DFT results

[AMSET (on r²SCAN's bands)] Zn2GeSe4 (I-4), light: 520, lifetime: 1, gap: HSE06, bands: semilocal: μe in the photovoltaic cell = 312.7 cm²/Vs, hole mobility (μh) of the cell's absorber = 41.8 cm²/Vs
[DFT (r2SCAN)] V4MnNiIrSn (P-3m1): volume per atom = 14 Å³ per atom